| compound | system | theory | remark | result |
|---|---|---|---|---|
| H3O⁺-mediated Si–O bond hydrolysis in SiF3–OSi(OH)2F (SiO2 cluster model) in aqueous solution | microsolvated by 3 extra waters, 1 mol/L etchant, associative route | PBE0-D3(BJ)/SMD//B3LYP-D4 | this method missed its lab check; in ωB97M-V/SMD it lies below a neighboring minimum, so is no barrier from that side; probably too high, as the hydronium must stay beside the bond | Gibbs energy ΔG of transition state 3 (hydrogen transfer step) with respect to infinitely separated reactants at 25 °C 62.2 kJ mol⁻¹ |
| breaking of the Ti-O bond in a cluster model of TiO2, Ti(OH)2F-OTi(OH)3, by aqueous H2O2 along a pathway that preserves the latter's O-O bond | 3 added explicit waters, c(etchant) = 1 mol/L, via initial addition of the new group to the metal | ωB97M-V/C-PCM//B3LYP-D4 | this method missed its lab check; in ωB97M-V/SMD it lies below a neighboring minimum, so is no barrier from that side; includes the metal's uptake of water; the metal may hold too few waters; forms with a further bridge, which can be much lower, were left out | Gibbs free energy of the third transition state (Ti–O bond formation with 2 H transfers) relative to the separated reactants at 25 °C -10.8 kJ mol⁻¹ |
| aqueous GeF3-OGe(OH)3 + HF reaction (Ge–O cleavage, GeO2 cluster model) | microsolvated by 3 extra waters, 1 mol/L etchant, associative route | PBE0-D3(BJ)/SMD//B3LYP-D4 | this method missed its lab check; in ωB97M-V/SMD it lies below a neighboring minimum, so is no barrier from that side | Gibbs energy ΔG of transition state 3 (hydrogen transfer step) with respect to infinitely separated reactants at 25 °C -43.5 kJ mol⁻¹; TS4 Gibbs energy ΔG referenced to the separate reactants at 25 °C (transfer of hydrogen) -37.9 kJ mol⁻¹ |
| acid hydrolysis of the Si–C bond in Si(OH)3-CH2SiH3 (a cluster model of SiC or SiCO) by H3O⁺ in aqueous solution | 3 more waters included explicitly, 1 mol dm⁻³ etchant, proceeds dissociatively | LC-ωPBE-D3(BJ)/SMD//B3LYP-D4 | this method missed its lab check; in ωB97M-V/SMD it lies below a neighboring minimum, so is no barrier from that side; probably too high, as the hydronium must stay beside the bond | Gibbs energy ΔG of transition state 3 (hydrogen transfer step) with respect to infinitely separated reactants at 25 °C 140.7 kJ mol⁻¹ |
| the aqueous cleavage of the Si-O bond of Si(OH)2F-OSiH3 (a cluster model of SiO2) by HF with HCl | 3 further explicit waters, etchant at 1 mol/L, its parts already together, associative path | r2SCAN-D4/SMD//B3LYP-D4 | this method missed its lab check; in ωB97M-V/SMD it lies below a neighboring minimum, so is no barrier from that side | Gibbs free energy change from the isolated reactants to transition state 3 (silicon–oxygen bond scission) at 25 °C 31.4 kJ mol⁻¹ |
| aqueous SiF3-OSiH3 + HF reaction (Si–O cleavage, SiO2 cluster model) | microsolvated by 3 extra waters, 1 mol/L etchant, associative route | ωB97M-V/SMD//B3LYP-D4 | this method missed its lab check; in ωB97M-V/SMD it lies below a neighboring minimum, so is no barrier from that side | Gibbs energy ΔG of transition state 3 (hydrogen transfer step) with respect to infinitely separated reactants at 25 °C 5.1 kJ mol⁻¹ |
| reaction of Si(OH)3-H with F⁻ in water that breaks the Si–H bond | microsolvated by 3 extra waters, 1 mol/L etchant, associative route | DLPNO-CCSD(T)/CBS//B3LYP-D4 plus ωB97M-V/SMD solvation | this method missed its lab check; in ωB97M-V/SMD it lies below a neighboring minimum, so is no barrier from that side | Gibbs energy ΔG of transition state 3 (hydrogen transfer step) with respect to infinitely separated reactants at 25 °C 54.8 kJ mol⁻¹ |
| breaking of the Si-N bond of the SiN_x model cluster Si(NHSiH3)2(OH)-NHSiH3 by the H3PO4/H3O⁺ pair in water | explicit solvation by 3 extra waters, 1 molar etchant in preassociated form, associative channel | ωB97M-V/SMD//B3LYP-D4 | this method missed its lab check | Gibbs free energy change from the isolated reactants to transition state 3 (silicon–nitrogen bond scission) at 25 °C 2.1 kJ mol⁻¹; Gibbs free energy of the product complex relative to the separated reactants at 25 °C -36.0 kJ mol⁻¹ |